| Formula | Case | Theory | Remark | Result |
|---|---|---|---|---|
| bare Mo(110) | reaction nPrCOOH → C4H7O2* + H* (by C-H scission; nPrCOOH = butanoic acid), 1.12 nm² cell | r2SCAN+rVV10 | - | C-H distance at the transition state (a bond that the reaction breaks) 1.53 Å; lower bound on the transition state's imaginary frequency 973 cm-1 |
| clean Pt(111) surface | reaction RuCpEt(CO)2 → C9H9O2Ru* + H* (by C-H scission; RuCpEt(CO)2 = dicarbonyl(cyclopentadienyl)(ethyl)ruthenium), A = 1.07 nm² per cell | r2SCAN+rVV10 | its electronic state is in doubt | C-H distance at the transition state (a bond that the reaction breaks) 1.48 Å; lower bound on the transition state's imaginary frequency 834 cm-1; zero-point correction to the transition-state energy (relative to the separated reactants) -0.19 eV |
| bare Ru(0001) | reaction Ta(NtBu)(NMe2)3 → C10H26N4Ta* + H* (by C-H scission; Ta(NtBu)(NMe2)3 = (tert-butylimido)tris(dimethylamido)tantalum), 1.01 nm² cell | r2SCAN+rVV10 | crowded by its periodic images | C-H distance at the transition state (a bond that the reaction breaks) 1.50 Å; lower bound on the transition state's imaginary frequency 960 cm-1; zero-point correction to the transition-state energy (relative to the separated reactants) -0.17 eV |
| bare Cu(111) | reaction aniline → C6H6N* + H* (by C-H scission), 0.88 nm² cell | r2SCAN+rVV10 | - | C-H distance at the transition state (a bond that the reaction breaks) 1.69 Å; lower bound on the transition state's imaginary frequency 960 cm-1 |